Relaxed structures from a DFT study of the Pd vacancy on Si-terminated MnP-type PdSi(011)

They can include metastable forms and reference structures, such as a clean host or a free molecule. Learned potentials proposed many of the starting structures, and made any amorphous part.

A slab (Pd47Si56), relaxed in r2SCAN with the first 40 atoms held:
103
Lattice="11.1664 -7.0347 0 11.1664 7.0347 0 0 0 24" pbc="T T F"
Si 12.976 -5.885 6.5
Si 6.565 -2.368 6.5
Si 12.149 -2.368 6.5
Si 17.732 -2.368 6.5
Si 7.393 1.149 6.5
Si 12.976 1.149 6.5
Si 18.559 1.149 6.5
Si 12.149 4.667 6.5
Si 9.357 -4.267 7.569
Si 14.94 -4.267 7.569
Si 4.601 -0.75 7.569
Si 10.184 -0.75 7.569
Si 15.767 -0.75 7.569
Si 9.357 2.768 7.569
Si 14.94 2.768 7.569
Si 10.184 6.285 7.569
Pd 11.183 -5.674 8.361
Pd 8.358 -2.157 8.361
Pd 13.942 -2.157 8.361
Pd 5.6 1.361 8.361
Pd 11.183 1.361 8.361
Pd 16.766 1.361 8.361
Pd 8.358 4.878 8.361
Pd 13.942 4.878 8.361
Pd 5.567 -2.786 8.715
Pd 11.15 -2.786 8.715
Pd 16.733 -2.786 8.715
Pd 2.808 0.731 8.715
Pd 8.391 0.731 8.715
Pd 13.974 0.731 8.715
Pd 19.558 0.731 8.715
Pd 11.15 4.248 8.715
Si 7.393 -4.193 9.507
Si 12.976 -4.193 9.507
Si 6.566 -0.676 9.507
Si 12.149 -0.676 9.507
Si 17.732 -0.676 9.507
Si 7.393 2.841 9.507
Si 12.976 2.841 9.507
Si 12.149 6.359 9.507
Si 10.177 -6.193 10.579
Si 9.366 -2.686 10.589
Si 14.916 -2.694 10.589
Si 4.566 0.814 10.591
Si 10.192 0.835 10.582
Si 15.749 0.843 10.592
Si 9.369 4.335 10.566
Si 14.918 4.365 10.618
Pd 19.488 -0.603 11.3
Pd 5.61 2.914 11.289
Pd 11.207 -4.089 11.353
Pd 2.744 -0.583 11.404
Pd 8.362 -0.587 11.369
Pd 13.929 -0.598 11.402
Pd 11.209 2.926 11.381
Pd 16.774 2.935 11.385
Pd 8.414 -4.733 11.712
Pd 5.544 -1.2 11.713
Pd 11.15 -1.203 11.694
Pd 16.697 -1.215 11.704
Pd 8.425 2.311 11.698
Pd 13.992 2.308 11.733
Pd 11.104 5.823 11.685
Pd 13.958 -4.747 11.758
Si 7.392 -2.62 12.468
Si 12.946 -2.639 12.533
Si 6.618 0.894 12.47
Si 12.177 0.892 12.495
Si 17.753 0.895 12.482
Si 7.33 4.397 12.471
Si 12.924 4.421 12.524
Si 12.026 -6.088 12.563
Si 4.712 2.397 13.531
Si 9.256 5.805 13.531
Si 10.244 -4.695 13.713
Si 3.909 -1.167 13.71
Si 9.376 -1.162 13.679
Si 14.973 -1.188 13.693
Si 10.151 2.336 13.657
Si 15.777 2.324 13.696
Pd 1.701 -0.531 14.205
Pd 5.718 -2.589 14.3
Pd 11.201 -2.569 14.263
Pd 16.838 -2.574 14.35
Pd 8.314 0.932 14.307
Pd 19.494 0.902 14.318
Pd 11.113 4.427 14.264
Pd 13.897 0.899 14.352
Pd 14.046 -3.36 14.518
Pd 8.392 -3.301 14.527
Pd 14.036 3.75 14.482
Pd 16.779 0.214 14.561
Pd 5.619 0.273 14.579
Pd 11.175 0.269 14.571
Pd 8.353 3.757 14.555
Si 21.869 0.231 14.916
Si 3.166 1.195 14.914
Si 12.965 -1.303 15.241
Si 12.168 2.45 15.236
Si 7.469 -1.178 15.382
Si 18.601 -1.184 15.429
Si 17.709 2.34 15.366
Si 6.543 2.366 15.389

A slab (Pd47Si56), relaxed in r2SCAN with the first 40 atoms held:
103
Lattice="11.1664 -7.0347 0 11.1664 7.0347 0 0 0 24" pbc="T T F"
Si 12.976 -5.885 6.5
Si 6.565 -2.368 6.5
Si 12.149 -2.368 6.5
Si 17.732 -2.368 6.5
Si 7.393 1.149 6.5
Si 12.976 1.149 6.5
Si 18.559 1.149 6.5
Si 12.149 4.667 6.5
Si 9.357 -4.267 7.569
Si 14.94 -4.267 7.569
Si 4.601 -0.75 7.569
Si 10.184 -0.75 7.569
Si 15.767 -0.75 7.569
Si 9.357 2.768 7.569
Si 14.94 2.768 7.569
Si 10.184 6.285 7.569
Pd 11.183 -5.674 8.361
Pd 8.358 -2.157 8.361
Pd 13.942 -2.157 8.361
Pd 5.6 1.361 8.361
Pd 11.183 1.361 8.361
Pd 16.766 1.361 8.361
Pd 8.358 4.878 8.361
Pd 13.942 4.878 8.361
Pd 5.567 -2.786 8.715
Pd 11.15 -2.786 8.715
Pd 16.733 -2.786 8.715
Pd 2.808 0.731 8.715
Pd 8.391 0.731 8.715
Pd 13.974 0.731 8.715
Pd 19.558 0.731 8.715
Pd 11.15 4.248 8.715
Si 7.393 -4.193 9.507
Si 12.976 -4.193 9.507
Si 6.566 -0.676 9.507
Si 12.149 -0.676 9.507
Si 17.732 -0.676 9.507
Si 7.393 2.841 9.507
Si 12.976 2.841 9.507
Si 12.149 6.359 9.507
Si 10.173 -6.199 10.6
Si 9.345 -2.703 10.592
Si 14.938 -2.685 10.583
Si 4.587 0.835 10.589
Si 10.186 0.827 10.59
Si 15.75 0.833 10.601
Si 9.371 4.338 10.566
Si 14.93 4.363 10.605
Pd 11.21 -4.104 11.311
Pd 19.509 -0.595 11.326
Pd 2.756 -0.58 11.414
Pd 8.354 -0.598 11.38
Pd 13.901 -0.604 11.387
Pd 5.622 2.923 11.37
Pd 11.195 2.931 11.375
Pd 16.775 2.936 11.38
Pd 13.989 -4.721 11.681
Pd 5.56 -1.209 11.658
Pd 11.124 -1.224 11.721
Pd 16.696 -1.248 11.686
Pd 8.42 2.305 11.708
Pd 13.978 2.288 11.681
Pd 11.14 5.841 11.729
Pd 8.408 -4.758 11.758
Si 17.724 0.873 12.413
Si 7.361 -2.63 12.488
Si 12.947 -2.632 12.491
Si 6.588 0.884 12.462
Si 12.157 0.906 12.493
Si 7.368 4.415 12.502
Si 12.972 4.419 12.494
Si 12.108 -6.085 12.559
Si 9.37 5.782 13.503
Si 10.05 -4.927 13.66
Si 9.355 -1.256 13.676
Si 14.974 -1.253 13.692
Si 3.741 -1.24 13.729
Si 4.611 2.347 13.655
Si 10.154 2.328 13.685
Si 15.82 2.264 13.736
Pd 5.609 -2.604 14.186
Pd 2.742 0.856 14.185
Pd 11.174 -2.712 14.301
Pd 16.852 -2.625 14.343
Pd 13.895 0.839 14.276
Pd 8.303 0.876 14.3
Pd 11.268 4.482 14.294
Pd 8.352 -3.429 14.505
Pd 13.906 -3.376 14.546
Pd 5.581 0.219 14.519
Pd 11.143 0.166 14.534
Pd 16.867 0.194 14.469
Pd 13.999 3.646 14.456
Pd 8.387 3.748 14.575
Si 11.954 -5.064 15.1
Si 7.348 -1.315 15.23
Si 12.947 -1.276 15.235
Si 1.02 -0.531 15.17
Si 18.835 1.433 15.223
Si 12.147 2.343 15.24
Pd 20.973 0.204 15.273
Si 6.553 2.321 15.317
Si 18.756 -1.04 15.439

A slab (Pd47Si56), relaxed in r2SCAN with the first 40 atoms held:
103
Lattice="11.1664 -7.0347 0 11.1664 7.0347 0 0 0 24" pbc="T T F"
Si 12.976 -5.885 6.5
Si 6.565 -2.368 6.5
Si 12.149 -2.368 6.5
Si 17.732 -2.368 6.5
Si 7.393 1.149 6.5
Si 12.976 1.149 6.5
Si 18.559 1.149 6.5
Si 12.149 4.667 6.5
Si 9.357 -4.267 7.569
Si 14.94 -4.267 7.569
Si 4.601 -0.75 7.569
Si 10.184 -0.75 7.569
Si 15.767 -0.75 7.569
Si 9.357 2.768 7.569
Si 14.94 2.768 7.569
Si 10.184 6.285 7.569
Pd 11.183 -5.674 8.361
Pd 8.358 -2.157 8.361
Pd 13.942 -2.157 8.361
Pd 5.6 1.361 8.361
Pd 11.183 1.361 8.361
Pd 16.766 1.361 8.361
Pd 8.358 4.878 8.361
Pd 13.942 4.878 8.361
Pd 5.567 -2.786 8.715
Pd 11.15 -2.786 8.715
Pd 16.733 -2.786 8.715
Pd 2.808 0.731 8.715
Pd 8.391 0.731 8.715
Pd 13.974 0.731 8.715
Pd 19.558 0.731 8.715
Pd 11.15 4.248 8.715
Si 7.393 -4.193 9.507
Si 12.976 -4.193 9.507
Si 6.566 -0.676 9.507
Si 12.149 -0.676 9.507
Si 17.732 -0.676 9.507
Si 7.393 2.841 9.507
Si 12.976 2.841 9.507
Si 12.149 6.359 9.507
Si 10.199 -6.22 10.597
Si 9.367 -2.678 10.598
Si 14.944 -2.674 10.584
Si 4.603 0.846 10.593
Si 10.195 0.844 10.606
Si 15.762 0.814 10.56
Si 9.371 4.348 10.573
Si 14.961 4.366 10.57
Pd 19.512 -0.596 11.331
Pd 16.808 2.937 11.321
Pd 11.193 -4.118 11.387
Pd 2.754 -0.571 11.369
Pd 8.356 -0.58 11.396
Pd 13.915 -0.604 11.377
Pd 5.601 2.945 11.394
Pd 11.195 2.935 11.398
Pd 8.423 -4.736 11.72
Pd 13.98 -4.713 11.681
Pd 5.557 -1.2 11.71
Pd 11.132 -1.196 11.726
Pd 16.713 -1.188 11.715
Pd 8.416 2.33 11.687
Pd 13.997 2.263 11.674
Pd 11.126 5.783 11.778
Si 13.054 4.401 12.374
Si 12.177 -6.147 12.514
Si 7.376 -2.619 12.505
Si 12.932 -2.624 12.491
Si 6.596 0.913 12.472
Si 17.79 0.891 12.501
Si 7.373 4.418 12.467
Si 12.165 0.944 12.558
Si 15.77 2.341 13.464
Si 20.45 -1.167 13.643
Si 10.143 -4.748 13.688
Si 9.358 -1.203 13.698
Si 14.918 -1.166 13.668
Si 3.719 -1.149 13.719
Si 4.572 2.364 13.681
Si 10.273 2.445 13.794
Pd 2.756 0.964 14.235
Pd 5.605 -2.588 14.268
Pd 11.21 -2.646 14.344
Pd 16.768 -2.583 14.285
Pd 13.939 0.935 14.333
Pd 8.311 0.954 14.267
Si 11.458 4.536 14.285
Pd 19.441 0.919 14.396
Pd 11.132 -6.955 14.491
Pd 5.582 0.228 14.515
Pd 11.089 0.234 14.496
Pd 16.73 0.219 14.537
Pd 8.322 3.75 14.521
Pd 13.945 3.84 14.5
Pd 8.349 -3.31 14.591
Pd 13.922 -3.248 14.57
Si 12.134 -4.843 15.243
Si 7.405 -1.169 15.303
Si 12.916 -1.092 15.257
Si 6.514 2.333 15.335
Si 18.532 -1.184 15.385
Si 17.688 2.361 15.446
Si 15.375 2.407 15.921

A slab (Pd47Si56), relaxed in r2SCAN with the first 40 atoms held:
103
Lattice="11.1664 -7.0347 0 11.1664 7.0347 0 0 0 24" pbc="T T F"
Si 12.976 -5.885 6.5
Si 6.565 -2.368 6.5
Si 12.149 -2.368 6.5
Si 17.732 -2.368 6.5
Si 7.393 1.149 6.5
Si 12.976 1.149 6.5
Si 18.559 1.149 6.5
Si 12.149 4.667 6.5
Si 9.357 -4.267 7.569
Si 14.94 -4.267 7.569
Si 4.601 -0.75 7.569
Si 10.184 -0.75 7.569
Si 15.767 -0.75 7.569
Si 9.357 2.768 7.569
Si 14.94 2.768 7.569
Si 10.184 6.285 7.569
Pd 11.183 -5.674 8.361
Pd 8.358 -2.157 8.361
Pd 13.942 -2.157 8.361
Pd 5.6 1.361 8.361
Pd 11.183 1.361 8.361
Pd 16.766 1.361 8.361
Pd 8.358 4.878 8.361
Pd 13.942 4.878 8.361
Pd 5.567 -2.786 8.715
Pd 11.15 -2.786 8.715
Pd 16.733 -2.786 8.715
Pd 2.808 0.731 8.715
Pd 8.391 0.731 8.715
Pd 13.974 0.731 8.715
Pd 19.558 0.731 8.715
Pd 11.15 4.248 8.715
Si 7.393 -4.193 9.507
Si 12.976 -4.193 9.507
Si 6.566 -0.676 9.507
Si 12.149 -0.676 9.507
Si 17.732 -0.676 9.507
Si 7.393 2.841 9.507
Si 12.976 2.841 9.507
Si 12.149 6.359 9.507
Si 10.201 -6.203 10.589
Si 9.371 -2.694 10.586
Si 14.935 -2.678 10.582
Si 4.571 0.818 10.59
Si 10.194 0.831 10.585
Si 15.751 0.831 10.603
Si 9.37 4.328 10.561
Si 14.916 4.367 10.621
Pd 19.492 -0.596 11.288
Pd 5.607 2.916 11.33
Pd 11.198 -4.117 11.381
Pd 2.744 -0.585 11.419
Pd 8.363 -0.59 11.367
Pd 13.919 -0.602 11.406
Pd 11.206 2.918 11.378
Pd 16.767 2.929 11.385
Pd 8.404 -4.737 11.683
Pd 13.973 -4.71 11.672
Pd 5.55 -1.219 11.679
Pd 11.145 -1.218 11.698
Pd 16.701 -1.232 11.722
Pd 8.418 2.303 11.688
Pd 13.976 2.31 11.714
Pd 11.13 5.827 11.691
Si 6.587 0.889 12.448
Si 7.371 -2.614 12.458
Si 12.956 -2.64 12.508
Si 12.178 0.889 12.506
Si 17.717 0.884 12.466
Si 7.339 4.388 12.488
Si 12.133 -6.153 12.624
Si 12.941 4.451 12.568
Si 9.355 5.789 13.423
Si 4.638 2.371 13.628
Si 10.211 -4.732 13.674
Si 9.377 -1.182 13.658
Si 14.989 -1.214 13.728
Si 10.17 2.347 13.656
Si 15.767 2.27 13.696
Si 3.719 -1.215 13.8
Pd 2.842 0.918 14.149
Pd 19.502 0.913 14.202
Pd 5.664 -2.617 14.255
Pd 11.18 -2.598 14.259
Pd 8.32 0.915 14.267
Pd 11.159 4.457 14.299
Pd 16.859 -2.609 14.38
Pd 13.892 0.866 14.352
Pd 8.375 -3.309 14.505
Pd 13.973 -3.306 14.528
Pd 5.617 0.201 14.505
Pd 8.367 3.743 14.535
Pd 14.026 3.686 14.493
Pd 11.162 0.25 14.574
Pd 16.813 0.186 14.587
Si 11.888 -5.652 15.075
Si 12.149 2.44 15.244
Si 12.943 -1.269 15.256
Si 7.429 -1.204 15.319
Si 6.543 2.313 15.314
Si 17.733 2.313 15.305
Si 18.797 -1.107 15.467
Si 21.256 -0.447 15.557

A slab (Pd47Si56), relaxed in r2SCAN with the first 40 atoms held:
103
Lattice="11.1664 -7.0347 0 11.1664 7.0347 0 0 0 24" pbc="T T F"
Si 12.976 -5.885 6.5
Si 6.565 -2.368 6.5
Si 12.149 -2.368 6.5
Si 17.732 -2.368 6.5
Si 7.393 1.149 6.5
Si 12.976 1.149 6.5
Si 18.559 1.149 6.5
Si 12.149 4.667 6.5
Si 9.357 -4.267 7.569
Si 14.94 -4.267 7.569
Si 4.601 -0.75 7.569
Si 10.184 -0.75 7.569
Si 15.767 -0.75 7.569
Si 9.357 2.768 7.569
Si 14.94 2.768 7.569
Si 10.184 6.285 7.569
Pd 11.183 -5.674 8.361
Pd 8.358 -2.157 8.361
Pd 13.942 -2.157 8.361
Pd 5.6 1.361 8.361
Pd 11.183 1.361 8.361
Pd 16.766 1.361 8.361
Pd 8.358 4.878 8.361
Pd 13.942 4.878 8.361
Pd 5.567 -2.786 8.715
Pd 11.15 -2.786 8.715
Pd 16.733 -2.786 8.715
Pd 2.808 0.731 8.715
Pd 8.391 0.731 8.715
Pd 13.974 0.731 8.715
Pd 19.558 0.731 8.715
Pd 11.15 4.248 8.715
Si 7.393 -4.193 9.507
Si 12.976 -4.193 9.507
Si 6.566 -0.676 9.507
Si 12.149 -0.676 9.507
Si 17.732 -0.676 9.507
Si 7.393 2.841 9.507
Si 12.976 2.841 9.507
Si 12.149 6.359 9.507
Si 10.203 -6.197 10.592
Si 9.364 -2.701 10.589
Si 14.923 -2.701 10.587
Si 4.561 0.799 10.588
Si 10.192 0.827 10.586
Si 15.755 0.831 10.601
Si 9.38 4.319 10.555
Si 14.906 4.353 10.628
Pd 11.222 -4.082 11.296
Pd 19.489 -0.6 11.261
Pd 5.607 2.9 11.281
Pd 2.742 -0.603 11.418
Pd 8.358 -0.601 11.37
Pd 13.93 -0.613 11.394
Pd 11.213 2.911 11.388
Pd 16.767 2.925 11.396
Pd 8.419 -4.75 11.698
Pd 5.534 -1.211 11.713
Pd 11.152 -1.217 11.683
Pd 16.699 -1.233 11.712
Pd 8.421 2.295 11.685
Pd 13.988 2.298 11.74
Pd 11.113 5.821 11.707
Pd 13.966 -4.762 11.76
Si 12.948 -2.658 12.514
Si 7.389 -2.638 12.455
Si 6.602 0.882 12.452
Si 12.186 0.868 12.497
Si 17.757 0.879 12.485
Si 7.328 4.384 12.477
Si 12.034 -6.062 12.62
Si 12.912 4.418 12.574
Si 9.287 5.77 13.402
Si 4.723 2.397 13.543
Si 10.306 -4.811 13.742
Si 3.81 -1.192 13.749
Si 9.39 -1.208 13.66
Si 15.012 -1.21 13.693
Si 10.161 2.267 13.654
Si 15.776 2.274 13.704
Pd 11.205 -2.624 14.235
Pd 5.706 -2.613 14.277
Pd 1.594 -0.536 14.262
Pd 8.301 0.874 14.271
Pd 19.562 0.878 14.271
Pd 11.063 4.38 14.307
Pd 16.869 -2.599 14.404
Pd 13.911 0.851 14.365
Pd 14.052 -3.366 14.505
Pd 8.421 -3.338 14.491
Pd 5.576 0.242 14.541
Pd 8.351 3.69 14.525
Pd 14.042 3.701 14.507
Pd 11.184 0.205 14.563
Pd 16.83 0.187 14.593
Si 3.083 1.19 14.84
Si 12.963 -1.344 15.23
Si 12.166 2.4 15.217
Si 7.448 -1.215 15.331
Si 17.763 2.308 15.296
Si 6.559 2.321 15.379
Si 18.722 -1.185 15.463
Si 21.13 -0.749 15.653

A slab (Pd47Si56), relaxed in r2SCAN with the first 40 atoms held:
103
Lattice="11.1664 -7.0347 0 11.1664 7.0347 0 0 0 24" pbc="T T F"
Si 12.976 -5.885 6.5
Si 6.565 -2.368 6.5
Si 12.149 -2.368 6.5
Si 17.732 -2.368 6.5
Si 7.393 1.149 6.5
Si 12.976 1.149 6.5
Si 18.559 1.149 6.5
Si 12.149 4.667 6.5
Si 9.357 -4.267 7.569
Si 14.94 -4.267 7.569
Si 4.601 -0.75 7.569
Si 10.184 -0.75 7.569
Si 15.767 -0.75 7.569
Si 9.357 2.768 7.569
Si 14.94 2.768 7.569
Si 10.184 6.285 7.569
Pd 11.183 -5.674 8.361
Pd 8.358 -2.157 8.361
Pd 13.942 -2.157 8.361
Pd 5.6 1.361 8.361
Pd 11.183 1.361 8.361
Pd 16.766 1.361 8.361
Pd 8.358 4.878 8.361
Pd 13.942 4.878 8.361
Pd 5.567 -2.786 8.715
Pd 11.15 -2.786 8.715
Pd 16.733 -2.786 8.715
Pd 2.808 0.731 8.715
Pd 8.391 0.731 8.715
Pd 13.974 0.731 8.715
Pd 19.558 0.731 8.715
Pd 11.15 4.248 8.715
Si 7.393 -4.193 9.507
Si 12.976 -4.193 9.507
Si 6.566 -0.676 9.507
Si 12.149 -0.676 9.507
Si 17.732 -0.676 9.507
Si 7.393 2.841 9.507
Si 12.976 2.841 9.507
Si 12.149 6.359 9.507
Si 10.174 -6.236 10.578
Si 9.37 -2.685 10.586
Si 14.935 -2.676 10.587
Si 4.571 0.824 10.588
Si 10.2 0.829 10.591
Si 15.758 0.845 10.588
Si 9.357 4.376 10.604
Si 14.914 4.385 10.622
Pd 11.187 -4.16 11.349
Pd 5.605 2.93 11.334
Pd 2.742 -0.568 11.44
Pd 8.358 -0.583 11.37
Pd 13.923 -0.585 11.387
Pd 19.492 -0.576 11.432
Pd 11.201 2.927 11.393
Pd 16.779 2.943 11.36
Pd 11.094 5.803 11.648
Pd 8.411 -4.726 11.689
Pd 13.968 -4.727 11.677
Pd 5.539 -1.193 11.691
Pd 11.14 -1.24 11.692
Pd 16.715 -1.206 11.697
Pd 8.415 2.313 11.677
Pd 13.987 2.29 11.693
Si 12.936 4.395 12.438
Si 7.366 -2.602 12.458
Si 12.961 -2.634 12.474
Si 6.595 0.904 12.45
Si 12.15 0.89 12.483
Si 17.742 0.915 12.471
Si 7.338 4.398 12.451
Si 12.151 -6.14 12.729
Si 10.209 -4.661 13.61
Si 4.641 2.393 13.626
Si 9.383 -1.169 13.664
Si 14.967 -1.148 13.683
Si 15.807 2.313 13.659
Si 10.19 2.441 13.721
Si 9.634 5.731 13.75
Si 3.696 -1.141 13.879
Pd 12.164 5.949 14.202
Pd 5.67 -2.578 14.273
Pd 11.233 -2.591 14.33
Pd 16.811 -2.574 14.319
Pd 8.32 0.938 14.267
Pd 13.888 0.932 14.299
Pd 19.579 0.875 14.284
Pd 2.839 1.027 14.293
Pd 14.055 3.732 14.42
Pd 8.379 -3.304 14.503
Pd 5.612 0.242 14.513
Pd 11.154 0.212 14.534
Pd 8.347 3.746 14.483
Pd 13.979 -3.232 14.569
Pd 16.814 0.22 14.552
Si 12.12 2.584 14.992
Si 10.683 -6.561 15.234
Si 12.167 -4.746 15.205
Si 7.435 -1.173 15.3
Si 18.671 -1.204 15.309
Si 12.984 -1.134 15.298
Si 17.723 2.344 15.328
Si 6.539 2.336 15.353

A slab (Pd47Si56), relaxed in r2SCAN with the first 40 atoms held:
103
Lattice="11.1664 -7.0347 0 11.1664 7.0347 0 0 0 24" pbc="T T F"
Si 12.976 -5.885 6.5
Si 6.565 -2.368 6.5
Si 12.149 -2.368 6.5
Si 17.732 -2.368 6.5
Si 7.393 1.149 6.5
Si 12.976 1.149 6.5
Si 18.559 1.149 6.5
Si 12.149 4.667 6.5
Si 9.357 -4.267 7.569
Si 14.94 -4.267 7.569
Si 4.601 -0.75 7.569
Si 10.184 -0.75 7.569
Si 15.767 -0.75 7.569
Si 9.357 2.768 7.569
Si 14.94 2.768 7.569
Si 10.184 6.285 7.569
Pd 11.183 -5.674 8.361
Pd 8.358 -2.157 8.361
Pd 13.942 -2.157 8.361
Pd 5.6 1.361 8.361
Pd 11.183 1.361 8.361
Pd 16.766 1.361 8.361
Pd 8.358 4.878 8.361
Pd 13.942 4.878 8.361
Pd 5.567 -2.786 8.715
Pd 11.15 -2.786 8.715
Pd 16.733 -2.786 8.715
Pd 2.808 0.731 8.715
Pd 8.391 0.731 8.715
Pd 13.974 0.731 8.715
Pd 19.558 0.731 8.715
Pd 11.15 4.248 8.715
Si 7.393 -4.193 9.507
Si 12.976 -4.193 9.507
Si 6.566 -0.676 9.507
Si 12.149 -0.676 9.507
Si 17.732 -0.676 9.507
Si 7.393 2.841 9.507
Si 12.976 2.841 9.507
Si 12.149 6.359 9.507
Si 10.192 -6.2 10.593
Si 9.368 -2.701 10.583
Si 14.941 -2.691 10.585
Si 4.571 0.82 10.598
Si 10.183 0.832 10.57
Si 15.759 0.835 10.593
Si 9.374 4.378 10.606
Si 14.907 4.373 10.621
Pd 5.612 2.925 11.348
Pd 11.191 -4.116 11.385
Pd 2.737 -0.597 11.426
Pd 8.358 -0.59 11.357
Pd 13.926 -0.601 11.38
Pd 19.489 -0.576 11.392
Pd 11.204 2.924 11.364
Pd 16.768 2.94 11.365
Pd 8.407 -4.728 11.683
Pd 13.952 -4.741 11.663
Pd 5.542 -1.212 11.677
Pd 11.138 -1.217 11.683
Pd 16.719 -1.227 11.698
Pd 8.429 2.311 11.691
Pd 13.983 2.284 11.701
Pd 11.097 5.842 11.686
Si 6.607 0.893 12.442
Si 17.723 0.903 12.446
Si 7.37 -2.61 12.451
Si 12.958 -2.64 12.472
Si 12.162 0.88 12.471
Si 7.4 4.409 12.469
Si 12.901 4.401 12.52
Si 12.094 -6.133 12.69
Si 9.361 -1.203 13.646
Si 15.741 2.288 13.646
Si 4.657 2.35 13.625
Si 14.947 -1.236 13.687
Si 10.243 2.362 13.662
Si 10.196 -4.81 13.755
Si 9.647 5.955 13.782
Si 3.692 -1.241 13.854
Pd 11.187 -2.623 14.223
Pd 2.874 0.919 14.17
Pd 19.448 0.88 14.233
Pd 5.655 -2.625 14.25
Pd 16.854 -2.615 14.292
Pd 8.328 0.919 14.263
Pd 13.882 0.851 14.329
Pd 12.098 5.876 14.322
Pd 13.938 -3.351 14.525
Pd 8.365 -3.337 14.487
Pd 5.625 0.191 14.488
Pd 11.153 0.202 14.536
Pd 16.745 0.195 14.52
Pd 13.989 3.661 14.495
Pd 8.418 3.759 14.55
Si 12.13 -5.125 15.098
Si 12.941 -1.279 15.264
Si 7.436 -1.212 15.313
Si 18.656 -1.166 15.266
Si 6.561 2.305 15.325
Si 12.137 2.349 15.318
Si 17.673 2.328 15.304
Si 10.716 4.177 15.352

A slab (Pd47Si56), relaxed in r2SCAN with the first 40 atoms held:
103
Lattice="11.1664 -7.0347 0 11.1664 7.0347 0 0 0 24" pbc="T T F"
Si 12.976 -5.885 6.5
Si 6.565 -2.368 6.5
Si 12.149 -2.368 6.5
Si 17.732 -2.368 6.5
Si 7.393 1.149 6.5
Si 12.976 1.149 6.5
Si 18.559 1.149 6.5
Si 12.149 4.667 6.5
Si 9.357 -4.267 7.569
Si 14.94 -4.267 7.569
Si 4.601 -0.75 7.569
Si 10.184 -0.75 7.569
Si 15.767 -0.75 7.569
Si 9.357 2.768 7.569
Si 14.94 2.768 7.569
Si 10.184 6.285 7.569
Pd 11.183 -5.674 8.361
Pd 8.358 -2.157 8.361
Pd 13.942 -2.157 8.361
Pd 5.6 1.361 8.361
Pd 11.183 1.361 8.361
Pd 16.766 1.361 8.361
Pd 8.358 4.878 8.361
Pd 13.942 4.878 8.361
Pd 5.567 -2.786 8.715
Pd 11.15 -2.786 8.715
Pd 16.733 -2.786 8.715
Pd 2.808 0.731 8.715
Pd 8.391 0.731 8.715
Pd 13.974 0.731 8.715
Pd 19.558 0.731 8.715
Pd 11.15 4.248 8.715
Si 7.393 -4.193 9.507
Si 12.976 -4.193 9.507
Si 6.566 -0.676 9.507
Si 12.149 -0.676 9.507
Si 17.732 -0.676 9.507
Si 7.393 2.841 9.507
Si 12.976 2.841 9.507
Si 12.149 6.359 9.507
Si 10.187 -6.201 10.591
Si 9.358 -2.677 10.584
Si 14.936 -2.699 10.583
Si 10.182 0.844 10.582
Si 15.762 0.844 10.582
Si 4.574 0.853 10.602
Si 9.368 4.354 10.584
Si 14.938 4.376 10.594
Pd 11.197 -4.1 11.372
Pd 2.76 -0.565 11.429
Pd 8.347 -0.582 11.384
Pd 13.928 -0.591 11.36
Pd 19.503 -0.585 11.365
Pd 5.618 2.936 11.389
Pd 11.208 2.933 11.386
Pd 16.773 2.94 11.382
Pd 8.403 -4.725 11.695
Pd 5.555 -1.198 11.686
Pd 11.131 -1.208 11.698
Pd 16.71 -1.207 11.692
Pd 8.415 2.311 11.693
Pd 13.994 2.308 11.694
Pd 11.133 5.81 11.7
Pd 13.988 -4.729 11.785
Si 12.159 -6.14 12.454
Si 7.367 -2.615 12.481
Si 12.957 -2.605 12.48
Si 6.588 0.91 12.461
Si 12.174 0.897 12.474
Si 17.737 0.904 12.474
Si 7.374 4.419 12.478
Si 12.985 4.426 12.496
Si 14.946 -1.211 13.649
Si 9.341 5.828 13.65
Si 10.155 -4.705 13.663
Si 9.37 -1.202 13.669
Si 4.522 2.24 13.689
Si 10.184 2.325 13.668
Si 15.753 2.336 13.674
Si 3.748 -1.05 13.766
Pd 5.629 -2.584 14.29
Pd 11.233 -2.624 14.294
Pd 16.798 -2.637 14.264
Pd 8.336 0.902 14.285
Pd 13.898 0.886 14.284
Pd 19.456 0.904 14.283
Pd 11.227 4.434 14.292
Pd 11.169 -6.81 14.505
Pd 13.949 -3.38 14.504
Pd 8.359 -3.313 14.547
Pd 5.629 0.208 14.502
Pd 11.179 0.196 14.534
Pd 16.747 0.197 14.531
Pd 8.362 3.712 14.541
Pd 13.949 3.681 14.547
Si 1.86 -1.107 15.127
Si 12.207 -4.796 15.203
Si 7.443 -1.198 15.35
Si 13.02 -1.22 15.316
Si 18.579 -1.205 15.323
Si 6.514 2.311 15.317
Si 12.126 2.32 15.33
Si 17.676 2.335 15.333
